Simulation summary

When B_{C} in a sheet of C (1 of 54 replaced) is calculated with PET-OMAD-S+D3(BJ) (machine-learned potential), the substitution energy is 0.87 eV.
We ran PET-OMat-S (machine-learned potential) on Hf substituting for Zr in ZrTiN2 [R-3m] (1 in 7) and found that its substitution energy is -0.12 eV.
When Se substituting for C (next to 6 Ti) in TiVRuC [P-3m1] (1 in 8) is calculated with PBEsol, the substitution energy is 2.95 eV.
When Sb substituting for Ge in Ni4GeSi3 [R3] (1 in 4) is calculated with r²SCAN, the substitution energy is 1.65 eV.
We ran PET-OMat-S+D3(BJ) (machine-learned potential) on I_{Te} in BiSbSe2Te [R3m] (1 of 7 replaced) and found that its substitution energy is -0.32 eV.
We ran MACE-MPA-0 (machine-learned potential) on P_{Te} in MoTaSe3Te [P3m1] (1 of 4 replaced) (remark: doubtful: it includes the strain energy of another functional's geometry) and found that its substitution energy is -0.17 eV.
When Nb_{W} in SnWSe4 [P-6m2] (1 of 4 replaced) is calculated with MACE-MPA-0 (machine-learned potential) (remark: doubtful: it includes the strain energy of another functional's geometry), the substitution energy is -1.11 eV.
When Br_{S} (site 1 of 6) in Zn5CdS6 [P3m1] (1 of 18 replaced) is calculated with PET-OMAD-S (machine-learned potential), the substitution energy is 0.93 eV.
When Zn_{Mg} (site 1 of 4) in Mg7Li [P-6m2] (1 of 28 replaced) is calculated with PET-OMat-S (machine-learned potential), the substitution energy is -0.04 eV.
We ran PBEsol on P_{Ge} (site 3 of 9) in SnGe3 [P3m1] (1 of 27 replaced) (remark: doubtful) and found that its substitution energy is 0.48 eV.
We ran PBE+D3(BJ) on Sb_{Se} (site 2 of 4) in GaIn3Se4 [P3m1] (1 of 16 replaced) and found that its substitution energy is 1.98 eV.
When N_{O} in alpha-cristobalite GeO2 (1 of 16 replaced) is calculated with PBEsol, the substitution energy is 4.70 eV.